DFT results

Mo1 Nb1 Se2 Te2 [P-6m2], tantalum incorporated on the niobium sublattice, 1/4 substitution by PBEsol (remark: doubtful: the cells may differ in a second way, such as a distortion that only some of them made, so their differences needn't come from the stated change) => density of states within about 0.4 eV of the Fermi level 0.568 states/eV per atom
Co1 Mo2 Ni3 Si6 [Pm] by WC => density of states within about 0.4 eV of the Fermi level 0.519 states/eV per atom
Au5 Sn1 [R32], sodium incorporated on the gold sublattice (next to 10 Au and 2 Sn), 1/20 substitution by HSE06 => density of states within about 0.4 eV of the Fermi level 0.226 states/eV per atom
C2 Ga1 Ge1 Hf4 [P-6m2], fluorine incorporated on the carbon sublattice, 1/8 substitution by BEEF-vdW => density of states within about 0.4 eV of the Fermi level 0.355 states/eV per atom
As2 Bi1 La4 Sb1 [P2/m] by MGGAC (remark: doubtful: the average over energy may be far from the value at the Fermi level itself, and can even change the other way) => density of states within about 0.4 eV of the Fermi level 0.094 states/eV per atom
Fe1 Ga1 Zr4 [P4/mcc], neutral zirconium vacancy defect, cell size N_atoms = 24 by PBEsol => density of states within about 0.4 eV of the Fermi level 1.209 states/eV per atom
Cu2 La1 Sb1 Sn1 [Cmme], palladium incorporated on the copper sublattice (5-fold site), 1/12 substitution by HSE06 => density of states within about 0.4 eV of the Fermi level 0.158 states/eV per atom
Au3 La2 Rh1 Zn4 [P-4m2], neutral lanthanum-on-gold antisite (4-fold site), cell size N_atoms = 30 by r2SCAN+SOC => density of states within about 0.4 eV of the Fermi level 0.577 states/eV per atom
Ba5 Bi1 Sn2 [I4/mcm] by optPBE-vdW => density of states within about 0.4 eV of the Fermi level 0.534 states/eV per atom
Bi3 Ga3 Sc10 [P-62m], neutral bismuth-on-gallium antisite, cell size N_atoms = 32 by PBEsol => density of states within about 0.4 eV of the Fermi level 0.803 states/eV per atom
Co7 Ge3 Si3 Zr4 [R3m], neutral cobalt vacancy defect (6-fold site), cell size N_atoms = 34 by r2SCAN (remark: doubtful: the average over energy may be far from the value at the Fermi level itself, and can even change the other way) => density of states within about 0.4 eV of the Fermi level 0.469 states/eV per atom
Ag4 Zn3 [I4/mmm], neutral silver-on-zinc antisite (next to 4 Ag and 8 Zn), cell size N_atoms = 35 by HISS (remark: doubtful) => density of states within about 0.4 eV of the Fermi level 0.236 states/eV per atom
CaMgY2Au4 [R-3m] by rev-vdW-DF2 => density of states within about 0.4 eV of the Fermi level 0.565 states/eV per atom
Mn2CoGa [F-43m], Ni substituting for Ga, 1 in 8 by r2SCAN => density of states within about 0.4 eV of the Fermi level 0.559 states/eV per atom, spin polarisation near the Fermi level -24.06 %, net spin moment of the cell 66.61 μB, largest spin moment on one atom 3.679 μB
L12 MnPt₃ [Pm-3m], palladium incorporated on the manganese sublattice, 1/8 substitution by MS1 => density of states within about 0.4 eV of the Fermi level 0.845 states/eV per atom, spin polarisation near the Fermi level 14.00 %, net spin moment of the cell 29.95 μB, largest spin moment on one atom 4.037 μB
Hf2 N5 Ti2 V1 [R-3m] by HSE12 => density of states within about 0.4 eV of the Fermi level 0.344 states/eV per atom